DFT results

the reaction N(CH3)2* → CH3NCH2* + H* on Mo(111) by harmonic transition-state theory on r2SCAN+rVV10//rev-vdW-DF2 (remark: the same calculation in rev-vdW-DF2 missed its lab check on barriers) -> log10 of the forward rate coefficient in s⁻¹ at 200 °C 6.7, log10 of the forward rate coefficient in s⁻¹ at 300 °C 7.7, log10 of the forward rate coefficient in s⁻¹ at 400 °C 8.5, log10 of the reverse rate coefficient in s⁻¹ per surface site at 300 °C, for unit coverages of the reacting species 3.8